Computed values

When GeSi11 (P-4m2) (+1.2% isotropic strain within the (001) plane) is calculated with LDA, the energy relative to the unstrained cell is 3.062 meV/atom and the mean in-plane stress, positive in tension is 2.040 GPa.
We ran SevenNet-0 (machine-learned potential) on MoN (molybdenum mononitride) (P63/mmc) (uniaxially strained by -0.8% along [11-20]) and found that its energy relative to the unstrained cell is 0.507 meV/atom and its uniaxial stress, positive in tension is -2.027 GPa.
When CuAgBr2 (R3m) (under uniaxial strain of -3% in the [0001] direction, other dimensions fixed) is calculated with PET-OMat-S (machine-learned potential), the energy relative to the unstrained cell is 4.559 meV/atom and the uniaxial stress, positive in tension is -1.838 GPa.
When Zr2SnPtS8 (C2/m) (-1.2% biaxial strain in the (100) plane) is calculated with PET-OMAD-S (machine-learned potential), the energy relative to the unstrained cell is 1.354 meV/atom and the mean in-plane stress, positive in tension is -0.871 GPa.
We ran GGA-PBEsol on GeSiN2O (P21) (+1.5% (010) biaxial strain, out-of-plane dimension fixed) and found that its energy relative to the unstrained cell is 4.139 meV/atom and its mean in-plane stress, positive in tension is 3.859 GPa.
When Ba2TiSnO6 (Pmm2) (uniaxially strained by +0.8% along [001]) is calculated with PET-OMAD-S (machine-learned potential), the energy relative to the unstrained cell is 0.417 meV/atom and the uniaxial stress, positive in tension is 1.236 GPa.
When TaNbAsP (Imm2) (+1% biaxial strain in the (100) plane) is calculated with SevenNet-0 (machine-learned potential), the energy relative to the unstrained cell is 2.944 meV/atom and the mean in-plane stress, positive in tension is 2.777 GPa.
When Ti10CuSn6 (P-31m) (strained +4.5% in shear between [1-100] and [11-20]) is calculated with PET-OMAD-S (machine-learned potential), the energy relative to the unstrained cell is 6.394 meV/atom and the shear stress is 2.560 GPa.
When WMo3 (P2/m) (uniaxially strained by +4.5% along [100]) is calculated with PET-OMat-S (machine-learned potential), the energy relative to the unstrained cell is 23.70 meV/atom and the uniaxial stress, positive in tension is 10.15 GPa.
When Al2AsP (P3m1) (+3% biaxial strain in the (10-10) plane) is calculated with GGA-PBEsol, the energy relative to the unstrained cell is 18.41 meV/atom and the mean in-plane stress, positive in tension is 4.409 GPa.
We ran PBE+D3 on zinc blende ZnS (+1.5% isotropic strain within the (001) plane) and found that its energy relative to the unstrained cell is 2.754 meV/atom and its mean in-plane stress, positive in tension is 1.312 GPa.
We ran Tersoff (force field) on GeSi9 (Cm) (under uniaxial strain of +2% in the [010] direction, other dimensions fixed) and found that its energy relative to the unstrained cell is 4.385 meV/atom and its uniaxial stress, positive in tension is 3.430 GPa.
When Ga8Se5S3 (P3m1) (-4.5% biaxial strain in the (0001) plane) is calculated with PBE+D3(BJ) (remark: doubtful), the energy relative to the unstrained cell is 39.09 meV/atom.
When Li2NbAsO6 (R3) (-1.5% uniaxial strain along [0001]) is calculated with PET-OMat-S+D3(BJ) (machine-learned potential), the energy relative to the unstrained cell is 1.086 meV/atom and the uniaxial stress, positive in tension is -2.115 GPa.
When GaAlP2 (Cm) (+1.6% (001) biaxial strain, out-of-plane dimension fixed) is calculated with GGA-PBE, the energy relative to the unstrained cell is 6.285 meV/atom and the mean in-plane stress, positive in tension is 2.869 GPa.
When Fe2Ni (P-3m1) (-2.4% isotropic strain within the (0001) plane) is calculated with CHGNet 0.3.0 (machine-learned potential), the energy relative to the unstrained cell is 8.762 meV/atom and the mean in-plane stress, positive in tension is -5.032 GPa.